First-principles data

When monoclinic Hf2ZrCN2 in Pm is calculated with DFT (r2SCAN), the mean density of states in a window of roughly ±0.4 eV centred on E_F is 0.255 states/eV per atom and the Hf3CN2–Zr3CN2 mixing energy (P21/m endmembers as reference) is 0.700 meV/atom. When a 2D form of rhombohedral GeBi2Te4 in R3m (1 layer thick) is calculated with rev-vdW-DF2 (remark: doubtful), the E_vac − E_CBM is 5.04 eV.